Calculated properties

At the DFT (r2SCAN) level, the (10-12) NiAs-type magnesium selenide surface (space group P63/mmc, #194) shows a surface energy per unit area of 0.63 J/m^2.
At the DFT (r2SCAN) level, cubic Li-Ag-Bi compound Li2AgBi (space group F-43m, #216) shows a ΔHf of -0.39 eV/atom.
According to DFT (PBEsol), tetragonal Ti-Ta-Re compound TiTa2Re2 (space group I4/mmm, #139) has a ΔHf of -0.39 eV/atom.
At the DFT (r2SCAN) level, Mg2Ti3O8 (space group Pmn21) shows an electronic contribution to the dielectric constant from r2SCAN of 4.50.
According to hybrid DFT (HSE06), Ag3Au3Sn10P12 (space group R3m) has a calculated bandgap of 0.92 eV.
According to r2SCAN+rVV10, 2H-TaLiSe2 (space group P63/mmc, #194) has a bulk elastic modulus of 79 GPa.
According to DFT (r2SCAN), hexagonal scandium titanium boride (Sc2Ti3B10) (space group P6/mmm, #191) (spin-orbit: if heavy) has a minimum eigenvalue of the electron-phonon resistivity tensor ρe-ph at 300 K of 10.00 μΩ cm, a maximum-to-minimum directional resistivity ratio of 1.34, a Ziman resistivity ρe-ph at T = 77 K (r²SCAN plus SOC correction, if any) of 0.26 μΩ cm, a phonon-limited TCR at 300 K (r2SCAN, including any SOC correction) of 0.556 % per K, a τ_Drude (300 K, r2SCAN, SOC-corrected where applicable) of 27.5 fs and a plasma frequency (r2SCAN, with any SOC correction) of 4.04 eV.
According to DFT (r2SCAN), tetragonal Be2TeSe (space group P-4m2, #115) has an electronic contribution to the dielectric constant from r2SCAN of 6.28.
At the r2SCAN+rVV10 level, tetragonal AlGa3Au3CuTe8 (space group P-4, #81) shows a ΔHf of -0.26 eV/atom.
According to DFT (r2SCAN), SrV3O9 (space group C2221) has a crystal density of 2.89 g/cm³, a ΔE vs. competing phases of 127 meV per atom and an E_coh per atom of 5.68 eV/atom.
At the r2SCAN+rVV10 level, triclinic SnZn2Cs4GeTe8 (space group P-1, #2) shows a bulk elastic modulus of 19 GPa.
At the HSE06+D3 level, monoclinic InSeBr (indium selenide bromide) (space group P21/c, #14) shows a ΔHf of -0.79 eV/atom.